crystal, space group, method, formation energy [eV per atom]
CuHg2AlS4 (copper mercury aluminum sulfide), I-42m, HSE06, -0.60
Li3Mn2Cl8 (lithium manganese chloride), P2/c, r2SCAN+U+rVV10, -1.70
Ru-Rh compound RuRh8, I4/mmm, r2SCAN, 0.00
ZnNdSbO, P4/nmm, HSE06, -1.78